DFT results

non-crystalline In–Ga–Zn oxide with [In]:[Ga]:[Zn] = 1:4:1, O atom (bonded to 2 In and 1 Ga at 1.87 to 2.15 Å), defect-free, quenched sample 6 by r²SCAN (remark: such values missed their lab check; a learned potential made the glass) => C_Q(¹⁷O) 5.88 MHz, η_Q 0.08
anatase titanium dioxide (I4₁/amd), V_Ti center, net spin 2 μB at charge 0 and 1 μB at charge -1, in a metastable form at charge 0 by HISS (remark: one charge is never the lowest (negative U); such values missed their lab check) => vertical luminescence energy for conduction-band electron capture, initial defect charge 0 0.52 eV
Ru(acac)3(ads) → Ru(CH₃C(O)CHC(CH₂)O)(acac)2(ads) + H(ads) on CO-precovered Ru(101̄5) (5.9 CO/nm²), 1.69 nm² cell, acac: acetylacetonate by rev-vdW-DF2 (remark: this method missed its lab check on clean surfaces' barriers) => barrier height from the adsorbed reactant to the transition state 0.00 eV, ΔE_TS relative to the clean surface (gas-phase reference for both) 1.01 eV
CaF2(111), reaction Ca(C2H5)2* → Ca vacancy + Ca(C2H5)2(g) at a top Ca atom (originally bonded to 7 F), 1.52 nm² cell by ωB97M-V//r2SCAN+rVV10 (remark: not checked against measurements) => E_des(etch product) 5.81 eV